Calculated properties

marcasite FeS2, Cl-for-S substitution (ClS), 1 out of 16 by r2SCAN meta-GGA → computed HOMO-LUMO gap 0.504 eV
Re3Al in Fm-3m, #225 by DFT (PBEsol) → unit-cell edge length a 6.116 Å, ρ 17.01 g/cc, nearest-neighbor distance averaged over all atoms 2.648 Å, mean separation ⟨d⟩ between rhenium and its 8 closest neighbors 2.648 Å